First-principles data

Fe2B (space group Fddd) by DFT (r2SCAN) => net moment 1.6 μB per atom [measured: Fe2B (I4/mcm): saturation moment per atom 1.27 μB (0 K, absolute saturation)]